Calculated properties

Sc3SiC [Pm-3m, No. 221], Al substitutional on Si (Al_{Si}), site fraction 1/7 by PBEsol => substitution energy E_sub 0.45 eV
La2Ni3AlGe4 [C222], Si substituting for Ge (site 1 of 3), 1 in 12 by LDA (remark: doubtful: it includes the strain energy of another functional's geometry) => substitution energy E_sub -0.31 eV